InF3(01-12) surface, top In atom (originally bonded to 6 F) carrying 1 SCH3 (the surface has 1 F fewer), 1.17 nm² cell by r²SCAN+rVV10 -> Bader atomic charge of In 2.08 e, summed ligand Bader charge -0.32 e, displacement of the In atom away from the surface 0.08 Å, shortest surface bond of the In atom 2.08 Å, residual coordination number of the In atom to the surface 5
rutile TiO2, In_Ti by r2SCAN -> Q_Bader(In), q = +1 2.02 e